First-principles data

formula  symmetry  system  theory  remark  result
Ba-Mg-Ag-Zn compound BaMg2Ag4Zn  #166  -  r²SCAN  -  D(E) averaged from about 0.4 eV below to about 0.4 eV above EF 0.407 states/eV per atom
Ba3In2Ge4 (barium indium germanide)  #12  Sb substitutional on Ge (next to 3 In), 1 in 12  r²SCAN  -  cell parameter a 13.37 Å; b-axis length 4.517 Å; c 9.478 Å; average distance from the dopant site to its 3 nearest neighbors 2.983 Å; per-atom volume change ΔV/V0 1.583 %
AcNaPo2  #166  (11-20) facet, 12.0 Å film  GGA-PBEsol  -  EA 3.11 eV
Ca-Sc-Pt compound CaSc2Pt3  #123  (1 0 1) facet, 12.4 Å film  HSE  doubtful  D(E) averaged from about 0.2 eV below to about 0.2 eV above EF 0.491 states/eV per atom
Nb5Al  Cmmm  -  DFT-LDA  -  D(E) averaged from about 0.2 eV below to about 0.2 eV above EF 0.904 states/eV per atom
ordered In0.2Al0.8As0.2Sb0.8  #160  (11-20) facet, 4.3 Å film  HISS  -  calculated electronic band gap 2.31 eV
ordered Ta1.5Nb0.5VC3  #156  neutral C-site vacancy (site 6 of 6), 48-atom cell  GGA-PBEsol  -  D(E) averaged from about 0.4 eV below to about 0.4 eV above EF 0.389 states/eV per atom
FeCoSb4 (iron cobalt antimonide)  #10  (1 1 0) facet, 11.2 Å film  PET-OMat-S (machine-learned potential)  -  surface energy 0.75 J/m²